Simulation summary

| compound | space group | functional | calculated direct band gap [eV] | bandgap calculated with spin–orbit coupling (SOC) [eV] |
|---|---|---|---|---|
| ordered ZnSe0.75S0.25 | P-43m | HSE06 hybrid DFT | 2.59 | 2.49 |